Calculated properties

Within r²SCAN+rVV10, PtWSe4 (space group P42/mcm) is found to have a density of 6.61 g cm⁻³, a ΔE vs. competing phases of 259 meV atom⁻¹ and a cohesive energy of 4.49 eV per atom.